According to PBEsol+DMFT, CoNi3 [Imm2] has a max. long-lived d moment (PM state) of 1.124 Bohr magnetons, a largest unscreened (instantaneous) d-shell local moment of 1.699 Bohr magnetons and a m*/m_band of 2.438.

At the HSE06+D3 level, AgInP2Se6 [P-31c] shows a theoretical lowest direct band-gap energy E_dir of 1.721 eV.

According to DFT-r2SCAN, Ni_Mn in MnAl6 [Cmcm] (1 in 4) has an a of 7.437 Å, a b-axis length of 6.426 Å, a c-axis length of 8.730 Å, a mean dopant-site bond length (CN = 10) of 2.553 Å and a per-atom volume change ΔV/V_0 of -0.291 %.

At the MACE-MPA-0 (machine-learned potential) level, Fe substituting for Pd (12-fold site) in Pd7CuP2 [Fmmm] (1 in 21) shows an energy of substitution of 0.81 eV.

At the r2SCAN+rVV10 level, P substituting for Mg (site 2 of 2) in beta-MgMoO4 [C2/m] (1 in 4) shows a total spin moment per cell of 1 Bohr magnetons and a largest single-site spin moment (m_max) of 0.220 Bohr magnetons.

According to DFT-PBEsol, V4AlSe8(001) surface [F-43m] (5.0 Å film) has a surface energy σ of 0.37 J/m2.

According to DFT-r2SCAN, Ti4NiBi2(101) surface [I4/mcm] (10.8 Å film) has a mean distance to the closest neighbouring atom of 2.582 Å, a film thickness (nucleus to nucleus) of 10.02 Å and a shortest interatomic contact of 2.326 Å.

According to DFT-HSE06, Fe_Al in double perovskite strontium aluminum niobate (1 in 4) has a theoretical largest gap near E_F of 3.024 eV, a theoretical energy separation between the highest filled and lowest empty states of 3.024 eV, a total spin moment per cell of 5 Bohr magnetons and a largest single-site spin moment (m_max) of 4.160 Bohr magnetons.

At the DFT-r2SCAN level, VSnO4 [Cmmm] shows a magnetic moment of 0.17 μB/atom.

According to DFT (LDA), neutral Vac_Se in a sheet of Nb3Se2 (45-atom cell, Nb-rich) (remark: doubtful: it includes the strain energy of another functional's geometry) has a formation enthalpy of 1.37 eV.

At the SOGGA11 level, KRuTeO6 [P312] (remark: not the ground state; doubtful: the moment doesn't fit the electron count, so bands are partly filled on this k-mesh) shows a largest single-site spin moment (m_max) of 1.857 Bohr magnetons.

According to r2SCAN+rVV10, a neutral V-on-Ti antisite (site 1 of 2) in Ti3VMn4 [P4/mmm] (32-atom cell) (remark: doubtful: the average over energy may be far from the value at the Fermi level itself, and can even change the other way) has an electronic density of states near the Fermi level (within about 0.4 eV) of 0.927 states/eV per atom.